r2SCAN predicts that a vacant Si site on the Si-terminated (011) facet of IrSi (structure type MnP) (ideal cut, lowest-energy termination) (remark: this method missed its lab check on pure metals' adatoms; the perfect crystal would probably distort at 0 K; a lower path may exist; the crystal distorts easily, so it may depend on the cell; may not be converged with the cell's size) has an activation energy of diffusion, formation plus migration (along [100], stoichiometric crystal at 300 °C) of 3.75 eV.